DFT results

DD-PBE0 on HSE06 geometries gives interstitial oxygen in monoclinic hafnium dioxide in P2_1/c (charge +1, spin 1/2, about C1 symmetry, nucleus: Hf with 8 O at 2.08 to 2.28 Å, 2.17 Å from the atom with the most spin) (remark: the isotropic part lacks core polarization) a ¹⁷⁷Hf isotropic hyperfine parameter a_iso of -16.1 MHz and a ¹⁷⁷Hf dipolar HFC A_dip (A∥ = A_iso + 2A_dip) of -0.43 MHz.